Calculated properties

r2SCAN ΔSCF on r2SCAN+rVV10 geometries predicts that a Cl atom (bonded to Si) of intact adsorbed Si(nPr)Cl3 on bare Ru(0001) surface (surface coverage 0.99 nm⁻²) (remark: not checked against measurements; at best metastable, as a reacted form is lower) has an initial-state part of the Cl 2p3/2 shift (relative to Cl bonded to Si in gaseous Si(nPr)Cl3, after adding the adsorbate-free surface's work function) of 1.32 eV.